First-principles data

Y2SiS (space group I41/amd), (101) surface, 10.1 Å film by optB88-vdW (remark: doubtful: it includes the strain energy of another functional's geometry) => surface energy σ 1.45 J m-2
Pd7Ag2 (space group P-31m), (10-11) surface plane, 10.6 Å thick layer by EAM (force field) => surface energy σ 1.58 J m-2